Computed values

1. Pb₅Se₂I₆ (space group C2/m): r2SCAN+rVV10 mean distance from the Se site to its 4 nearest neighbours 2.863 Å